AgZn2AlTe4(101) (space group I-42m), top layer a half layer of Ag, then Te, from the bulk band edges / r2SCAN+rVV10 / electron affinity 3.70 eV
DyCl3 (space group Cmcm), (001) surface, ending in Cl over DyCl, from the bulk band edges / r2SCAN+rVV10 (remark: 4f levels left out) / electron affinity 4.15 eV
inverse spinel NiGa2O4(011) (space group Imma), top layer a half layer of Ni2Ga, then O, from the bulk band edges / r2SCAN+U / electron affinity 3.03 eV
Zn2V2O7(001) (space group P-1), top layer 2 O, then Zn, from the bulk band edges / DFT-r2SCAN / electron affinity 5.03 eV
AgNbO(SeO3)2(100) (space group Cmcm), top layer Se, then O, from the bulk band edges / DFT-HSE06 / electron affinity 2.95 eV
KCaBe2(BO3)2F (space group P-31c), (11-20) surface, ending in O over O and O, from the bulk band edges / DFT-HSE06 / electron affinity 1.55 eV
Nd2HgO4(001) (space group C2/m), top layer O, then Hg, from the bulk band edges / DFT-HSE06 (remark: 4f levels left out) / electron affinity 3.13 eV
Ni2Te3O8 (space group C2/c), (110) surface, ending in O over Ni, from the bulk band edges / DFT-HSE06 / electron affinity 2.49 eV
Ba4B2ON4(310) (space group Cmce), top layer N, then Ba, from the bulk band edges / DFT-HSE06 / electron affinity -0.97 eV
Sn2TeSe3 (space group Pm), (20-1) surface, ending in Sn over Se, Se, Sn and Te, from the bulk band edges / DFT-HSE06 / electron affinity 5.06 eV
Mg2SnSiP4 (space group I-4), (001) surface, ending in half a plane of P over MgSi, from the bulk band edges / DFT-r2SCAN / electron affinity 4.00 eV
MgCd3S4(210) (space group P-43m), top layer Cd (out of MgCd), then a half layer of S, a half layer of Cd and 2 S, from the bulk band edges / r2SCAN+rVV10 / electron affinity 4.04 eV
InTeCl(100) (space group P21/c), top layer TeCl, then In, from the bulk band edges / r2SCAN+rVV10 / electron affinity 4.33 eV
MgHgSn2As4 (space group I-4), (001) surface, ending in half a plane of As over MgSn, from the bulk band edges / r2SCAN+rVV10 / electron affinity 5.01 eV
Na2(NH3)2B12H12(0001) (space group P-3m1), top layer 3 H, then N and 3 H, from the bulk band edges / r2SCAN+rVV10 / electron affinity -0.03 eV
Ba2ZnN2(101) (space group I4/mmm), top layer Ba, then N, from the bulk band edges / DFT-r2SCAN (remark: The ionisation energy lies outside the usual range, so it may be wrong) / electron affinity 0.93 eV